## trigonal CGaHfTa [P-3m1], biaxial ε<sub>∥</sub> = -0.5%, (11-20) plane
r²SCAN results
remark: without LO-TO splitting
highest Γ-point phonon frequency: 649 cm^-1

## rhombohedral Cd<sub>2</sub>Hg<sub>2</sub>MgTe<sub>5</sub> [R3m]
BEEF-vdW results
enthalpy of formation: -0.37 eV atom⁻¹

## orthorhombic O<sub>4</sub>SiZn<sub>2</sub> [Pbam]
PET-MAD-S 1.6+D3(BJ) (machine-learned potential) results
softest optical mode frequency at q = 0 (negative if unstable): 80.26 cm^-1
average lattice thermal conductivity at 300 K: 7.304 W m⁻¹ K⁻¹
Tr(κ<sub>L</sub>)/3 at 300 K with zero isotopic mass variance: 7.409 W m⁻¹ K⁻¹

## LiLu2RuO6 [P21/c], -1.6% uniaxial strain along [010]
PET-OMat-S (machine-learned potential) results
remark: without LO-TO splitting
highest Γ-point phonon frequency: 663 cm^-1

## tetragonal CaMgSe<sub>2</sub> [P4/mmm], biaxial ε<sub>∥</sub> = -1.5%, (100) plane
r²SCAN results
length of lattice vector c: 5.650 Å
volumetric mass density: 4.000 g cm⁻³
average nearest-neighbor distance: 2.825 Å
shortest Ca–neighbor distance in the first coordination shell: 2.825 Å
longest Ca bond length in the first coordination shell: 2.858 Å
out-of-plane strain normal to (100): 0.921 %

## rhombohedral AlAs<sub>2</sub>B<sub>4</sub>P<sub>3</sub> [R3m], pressure: 1.5 GPa
PET-OMAD-S (machine-learned potential) results
softest optical mode frequency at q = 0 (negative if unstable): 81.38 cm^-1

## chalcopyrite BCuSe<sub>2</sub> [I-42d]
PET-OMAD-S (machine-learned potential) results
Hill-averaged shear modulus G<sub>H</sub>: 49.50 GPa
Young's modulus E in the Hill approximation: 126.7 GPa
single-crystal elastic constant C11: 146.3 GPa
single-crystal elastic constant C12: 74.32 GPa
single-crystal elastic constant C13: 73.28 GPa
single-crystal elastic constant C33: 130.8 GPa

## tetragonal Mg<sub>4</sub>O<sub>5</sub>Zn [I4/mmm]
rigid-ion Morse (force field) results
K<sub>0</sub>: 172 GPa